formula, symmetry, system, functional, result, expt.
In5 Rh1, "I4/mcm, tetragonal", "neutral Rh self-interstitial (Rh(i)), 24-atom supercell", HSE06, mean density of states in a window of roughly ±0.4 eV centred on EF 0.301 states/eV per atom, -
La2 Mn1 Pt9, "P4/mmm, tetragonal", -, PBEsol, mean density of states in a window of roughly ±0.4 eV centred on EF 0.703 states/eV per atom; spin polarization near the Fermi level 12.57 %; maximum site-projected spin moment 3.807 μB, -
gupeiite (Fe3Si), -, -, vdW-DF2, mean density of states in a window of roughly ±0.4 eV centred on EF 0.983 states/eV per atom; spin polarization near the Fermi level 9.06 %; maximum site-projected spin moment 2.475 μB, "ordered moment = 2.3 μB (DO3, for Fe, B site, neutron diffraction)"
C6 Nb1 Ta3 V2, "P3m1, trigonal", "neutral missing C atom (Va(C)) (site 1 of 6), 48-atom supercell", HSE06, mean density of states in a window of roughly ±0.4 eV centred on EF 0.308 states/eV per atom, -
NiAgCu2In8, C222, "Li substituting for Cu (next to 8 In and 2 Ni), 1 in 6", HSE06, mean density of states in a window of roughly ±0.4 eV centred on EF 0.327 states/eV per atom, -
Ga4 Pd3 Pt1 Sr2, "P-4m2, tetragonal", "Pb substituting for Ga (Pb(Ga)) (site 1 of 3), 1 out of 16", r²SCAN+SOC, mean density of states in a window of roughly ±0.4 eV centred on EF 0.475 states/eV per atom, -
TiMoSe4, -, "As substituting for Se (next to 1 Mo and 2 Ti) in a sheet, 4.17% As", HSEsol, mean density of states in a window of roughly ±0.4 eV centred on EF 0.186 states/eV per atom, -
Cu3 Ga4 La1, "P4/mmm, tetragonal", "neutral missing Ga atom (V(Ga)), 32-atom supercell", PBEsol, mean density of states in a window of roughly ±0.4 eV centred on EF 0.453 states/eV per atom, -
NbCr, Pm-3m, "neutral Cr vacancy, 32-atom cell", PBEsol, mean density of states in a window of roughly ±0.4 eV centred on EF 1.040 states/eV per atom, -
Si8 Ta2 Ti3 Zr3, "Pm, monoclinic", "neutral missing Ti atom (V(Ti)) (site 1 of 3), 32-atom supercell", r²SCAN+SOC, mean density of states in a window of roughly ±0.4 eV centred on EF 0.397 states/eV per atom, -
Ag1 In1 Pt6, "P4/mmm, tetragonal", "Ni substituting for Ag (Ni(Ag)), 1 out of 4", r2SCAN, mean density of states in a window of roughly ±0.4 eV centred on EF 0.854 states/eV per atom, -
Al5 Pd1, "I4/mcm, tetragonal", -, optB88-vdW, mean density of states in a window of roughly ±0.4 eV centred on EF 0.267 states/eV per atom, -